When the (10-11) surface of Zr2InC MAX phase (P63/mmc) is calculated with r2SCAN+rVV10, the surface energy γ is 2.12 J m-2.
When the (110) surface plane of Tl2CdSnTe4 (I-42m) (atoms: as cut) is calculated with r2SCAN+rVV10, the IE (semilocal DFT) is 3.59 eV and the depth of the conduction band minimum below the vacuum level in semilocal DFT is 3.34 eV.